When Tl4ZnTe3 in Iba2 is calculated with r²SCAN+rVV10, the calculated direct gap Eg^dir is 0.76 eV.

When MgMnFeF6 in P42nm is calculated with r²SCAN+U, the calculated direct gap Eg^dir is 3.32 eV.

When LiBH4 (lithium borohydride) in Cc is calculated with r2SCAN, the calculated direct gap Eg^dir is 7.57 eV.

We ran HSE06 on W2Se7 in P3m1 and found that its calculated direct gap Eg^dir is 1.49 eV.

We ran r2SCAN on Li2PbOs2O7 in I4/mmm and found that its calculated direct gap Eg^dir is 1.04 eV.

We ran HSE06 on CsIO4 (cesium periodate) in I41/a and found that its calculated direct gap Eg^dir is 4.73 eV.

When TlAgV2O6 in C2/c is calculated with PBE, the calculated direct gap Eg^dir is 2.19 eV.

We ran HSE06 on KNb2O4 in Pmm2 and found that its calculated direct gap Eg^dir is 0.36 eV.